compound & space group & case & method & remark & result \\
\hline
D023 HfAl3 & No. 139 & - & AM05 & doubtful & density of states within about 0.4 eV of the Fermi energy 0.260 states/eV per atom \\
YCl3 & No. 12 & two-dimensional structure, 1 layer & vdW-DF-cx & - & ionization energy 8.3 eV \\
ScAuGe(11-20) surface & No. 186 & 8.6 Å film & r2SCAN+SOC & doubtful: it includes the strain energy of another functional's geometry & γ_surf 1.4 J m-2 \\
ordered W0.5Mo0.5S1.5Se0.5 & No. 8 & neutral Se vacancy defect (VSe), 36-atom cell, from the pure elements & PBE & doubtful: it includes the strain energy of another functional's geometry & formation enthalpy 2.1 eV \\
LaTe2(100) surface & No. 28 & 6.8 Å film & vdW-DF & doubtful: it includes the strain energy of another functional's geometry & γ_surf 0.7 J m-2 \\
Y3Si2I & No. 164 & neutral H interstitial defect (H(i)), 24-atom cell & PBEsol & - & maximum host-atom displacement 0.167 Å \\
SnSi2O6 & No. 5 & N replacing O (NO) (site 2 of 3), 1 in 24 & revPBE & - & net spin magnetisation per cell 1 μB; largest atomic spin magnetic moment 0.651 μB \\
ordered Hf0.75Zr0.25S2 & No. 10 & two-dimensional structure, 2 layers & rev-vdW-DF2 & - & CBM depth below vacuum 5.5 eV \\